First-principles data

PBEsol ΔSCF on r2SCAN+rVV10 geometries predicts that an N atom (bonded to 2 C and In, and to Ga of the surface; one of 2 alike) of intact adsorbed In(NMe2)3 on amorphous InGaZnO4 with a surface OH density of 6.9 nm⁻² (surface concentration Γ = 0.86 nm⁻²) (remark: its lab check passed, but had no case like this; one small patch, and a learned potential made the glass; the surface is metastable, as it has a lower form) has a N 1s core ionization energy (relative to the vacuum level of the surface with no adsorbate, calibrated using one experimental peak) of 403.99 eV.